Simulation summary

- O vacancy near the interface of amorphous Al₂O₃ on one-layer MoS₂, 1.5 Å into the amorphous Al2O3 from interface 1, total charge +2, reaction: H in the O vacancy + H on a nearby anion → the vacancy + H2: HSE06+D3(BJ) + transition-state theory with a kT/h prefactor (remark: one path at one site in one model; may include a change elsewhere in the stack; the products have a lower arrangement; not checked against measurements) zero-point-corrected log10 of the reverse reaction rate in s⁻¹ at 125 °C 4.2, zero-point-corrected log10 of the reverse reaction rate in s⁻¹ at 400 °C 8.0
- Si3≡C• adatom over a second-layer C near the polar-face SiO₂/4H-SiC interface, 0.5 Å into the amorphous SiO2 from interface 1, the Si face, (0001), of 4H-SiC against SiO2, total charge 0, reaction: among the atoms of C• + H2O, a step that breaks Si-C and O-H and forms C-H: RPBE + transition-state theory with a kT/h prefactor (remark: one path at one site in one model; a more direct path may be much lower; not checked against measurements) zero-point-corrected log10 of the reverse reaction rate in s⁻¹ at 125 °C -25.3, zero-point-corrected log10 of the reverse reaction rate in s⁻¹ at 400 °C -9.4
- O-vacancy defect near the interface of an amorphous Al₂O₃ film on amorphous SiO₂, 6.1 Å into the amorphous SiO2 from interface 1, total charge 0, reaction: among the atoms of Si-Si + a free H atom, a step that forms Si-H: LC-ωPBE + transition-state theory with a kT/h prefactor (remark: one path at one site in one model; a more direct path may be much lower; not checked against measurements) zero-point-corrected log10 of the reverse reaction rate in s⁻¹ at 125 °C -29.9, zero-point-corrected log10 of the reverse reaction rate in s⁻¹ at 400 °C -12.2
- a Ge dangling bond (backed by two Si and one Ge) near the interface of SiO2 on relaxed Si0.5Ge0.5(001), 0.5 Å into the Si0.5Ge0.5 from interface 2, total charge 0, reaction: Ge-H + HCl → Ge-Cl + H2: r2SCAN+rVV10 + transition-state theory with a kT/h prefactor (remark: one path at one site in one model; not checked against measurements) zero-point-corrected log10 of the reverse reaction rate in s⁻¹ at 125 °C -0.5, zero-point-corrected log10 of the reverse reaction rate in s⁻¹ at 400 °C 5.2
- O-vacancy defect near the interface of an amorphous La₂O₃ film on amorphous HfO₂, 1.2 Å into the amorphous La2O3 from interface 1, total charge +1, reaction: H in the O vacancy → the vacancy + H on a nearby anion: HISS + transition-state theory with a kT/h prefactor (remark: one path at one site in one model; an end point may not be fully relaxed; may include a change elsewhere in the stack; not checked against measurements) zero-point-corrected log10 of the reverse reaction rate in s⁻¹ at 125 °C 8.7, zero-point-corrected log10 of the reverse reaction rate in s⁻¹ at 400 °C 10.7
- missing O atom near the interface of a GeO₂ film on Ge(001), 0.6 Å into the amorphous GeO2 from interface 1, total charge 0, reaction: among the atoms of Ge-Ge + NH3, a step that breaks N-H and forms Ge-H: HSE06 + transition-state theory with a kT/h prefactor (remark: one path at one site in one model; a more direct path may be much lower; an end point may not be fully relaxed; not checked against measurements) zero-point-corrected log10 of the reverse reaction rate in s⁻¹ at 125 °C 9.6, zero-point-corrected log10 of the reverse reaction rate in s⁻¹ at 400 °C 11.2
- near-interface Si-O bond in amorphous SiO₂/β-Ga₂O₃(2̄01), 1.7 Å into the amorphous SiO2 from interface 1, total charge 0, reaction: Si-O + H2 → Si-H + H-O: RPBE + transition-state theory with a kT/h prefactor (remark: one path at one site in one model; the bonds that change differ from those named; an end point may not be fully relaxed; more than one step, with one saddle converged; not checked against measurements) zero-point-corrected log10 of the reverse reaction rate in s⁻¹ at 125 °C -4.8, zero-point-corrected log10 of the reverse reaction rate in s⁻¹ at 400 °C 2.7
- •Si≡O3 defect near the interface of SiO₂ on Si-strained Si₀.₇₅Ge₀.₂₅(110), 4.3 Å into the amorphous SiO2 from interface 2, total charge 0, reaction: Si-H → bare Si + H on a nearby anion: r2SCAN + transition-state theory with a kT/h prefactor (remark: one path at one site in one model; the products have a lower arrangement; the same calculation in HSE06 missed its lab check) zero-point-corrected log10 of the reverse reaction rate in s⁻¹ at 125 °C 6.7, zero-point-corrected log10 of the reverse reaction rate in s⁻¹ at 400 °C 9.5
- Ga dangling bond back-bonded to three N atoms near the SiO₂/GaN(11̄00) interface, 0.7 Å into the GaN from interface 2, total charge +1, reaction: Ga-H + H on an anion → bare Ga + H2: r2SCAN + transition-state theory with a kT/h prefactor (remark: one path at one site in one model; not checked against measurements) zero-point-corrected log10 of the reverse reaction rate in s⁻¹ at 125 °C 9.8, zero-point-corrected log10 of the reverse reaction rate in s⁻¹ at 400 °C 11.3
- oxygen vacancy near the interface between Al₂O₃ and In-terminated InP(001), 0.1 Å into the amorphous Al2O3 from interface 1, the upper cation-terminated (001) face of InP against Al2O3, total charge +2, reaction: H in the O vacancy + H on a nearby anion → the vacancy + H2: HISS + transition-state theory with a kT/h prefactor (remark: one path at one site in one model; not checked against measurements) zero-point-corrected log10 of the reverse reaction rate in s⁻¹ at 125 °C 1.9, zero-point-corrected log10 of the reverse reaction rate in s⁻¹ at 400 °C 6.6
- O-vacancy defect near the interface of an amorphous ZrO₂ film on amorphous Al₂O₃, 0.1 Å into the amorphous Al2O3 from interface 1, total charge +2, reaction: H in the O vacancy + H on a nearby anion → the vacancy + H2: r2SCAN + transition-state theory with a kT/h prefactor (remark: one path at one site in one model; may include a change elsewhere in the stack; not checked against measurements) zero-point-corrected log10 of the reverse reaction rate in s⁻¹ at 125 °C -2.7, zero-point-corrected log10 of the reverse reaction rate in s⁻¹ at 400 °C 3.9
- model 3 of the (Si2O)≡Si• dangling bond near the Si(001)/SiO₂ interface, 0.7 Å into the Si from interface 2, total charge 0, reaction: Si-H + H′2 → Si-H′ + HH′: HSE06 + transition-state theory with a kT/h prefactor (remark: one path at one site in one model; the products have a lower arrangement; this method missed its lab check) zero-point-corrected log10 of the reverse reaction rate in s⁻¹ at 125 °C -4.2, zero-point-corrected log10 of the reverse reaction rate in s⁻¹ at 400 °C 3.0
- N vacancy close to the Si₃N₄/Al₀.₂₅Ga₀.₇₅N interface for the two polar orientations of Al₀.₂₅Ga₀.₇₅N, 5.9 Å into the Al0.25Ga0.75N from interface 2, the N face, (000-1), of Al0.25Ga0.75N against Si3N4, total charge +1, reaction: the N vacancy + H2 → 2 H on its cations: r2SCAN + transition-state theory with a kT/h prefactor (remark: one path at one site in one model; not checked against measurements) zero-point-corrected log10 of the reverse reaction rate in s⁻¹ at 125 °C -15.8, zero-point-corrected log10 of the reverse reaction rate in s⁻¹ at 400 °C -3.8
- vacant O site near the boundary between non-crystalline HfO₂ and non-crystalline SiO₂ (model 2), 0.3 Å into the amorphous HfO2 from interface 1, total charge 0, reaction: the O vacancy + H2 → 2 H on its cations: HSE06 + transition-state theory with a kT/h prefactor (remark: one path at one site in one model; the H2 is bound to the site; may include a change elsewhere in the stack; not checked against measurements) zero-point-corrected log10 of the reverse reaction rate in s⁻¹ at 125 °C -4.2, zero-point-corrected log10 of the reverse reaction rate in s⁻¹ at 400 °C 3.0